Computed values

With rev-vdW-DF2, we obtain for a neutral Bi-on-Te antisite (Bi_Te) (site 7 of 9) in a sheet of Bi5SbTe9 (30-atom supercell, referenced to the pure elements) (remark: doubtful: it includes the strain energy of another functional's geometry) an energy of formation of 1.11 eV.
With PBE+D3, we obtain for the neutral Ag self-interstitial (Ag_i) in rock-salt AgBr in Fm-3m (supercell size: 32 atoms, chemical potential limit: Ag-rich) an energy of formation of 1.80 eV.
With LDA, we obtain for a neutral Sb-on-As antisite (Sb_As) (site 2 of 4) in trigonal GaIn2As2Sb in P3m1 (36-atom supercell, referenced to the pure elements) (remark: doubtful: it includes the strain energy of another functional's geometry) an energy of formation of 0.22 eV.
Calculations on a neutral Pd-on-Sn antisite (Pd_Sn) in half-Heusler SnPdHf (24-atom supercell, referenced to the pure elements) with PET-OMat-S (machine-learned potential) yield an energy of formation of 1.73 eV.
Calculations on a neutral Cd vacancy in CdZnO2 in Cm (under +3% of biaxial strain in the (10-10) plane (on the ordered crystal's own axes), 36-atom cell, from the pure elements) with r²SCAN yield an energy of formation of 5.11 eV.
Calculations on a neutral Ru-on-La antisite (site 1 of 7) in La7RuPdTe2 in Cm (33-atom cell, from the pure elements) with LDA yield an energy of formation of 1.72 eV.
With LAK, we obtain for a neutral Na interstitial in Na3AlP2 in C2/c (24-atom cell, from the pure elements) (remark: doubtful: it includes the strain energy of another functional's geometry) an energy of formation of 1.56 eV.
Calculations on a neutral Si vacancy (V_Si) (site 2 of 7) in trigonal Sn5Si7 in P3m1 (supercell size: 36 atoms, chemical potential limit: Sn-rich) with SevenNet-l3i5 (machine-learned potential) yield an energy of formation of 1.24 eV.
With MACE-MPA-0+D3(BJ) (machine-learned potential), we obtain for a neutral Ti vacancy (V_Ti) (site 1 of 2) in monoclinic Ti3GeO8 in P2/m (48-atom supercell, referenced to the pure elements) an energy of formation of 13.61 eV.
Calculations on a neutral Te vacancy (V_Te) (site 3 of 3) in monoclinic SnPb4Se2Te3 in Cm (30-atom supercell, referenced to the pure elements) with r²SCAN yield an energy of formation of 2.19 eV.
With SevenNet-0 (machine-learned potential), we obtain for a neutral Mg-on-In antisite (Mg_In) (next to 8 In, 3 La and 1 Mg) in trigonal In9MgLa2 in P-3m1 (36-atom supercell, referenced to the pure elements) an energy of formation of 0.23 eV.
Calculations on a neutral H interstitial defect (H_i) in rhombohedral ordered Ga0.5Al1.5O3 in R3 (40-atom supercell, referenced to the pure elements) with GGA-PBEsol yield an energy of formation of 3.66 eV.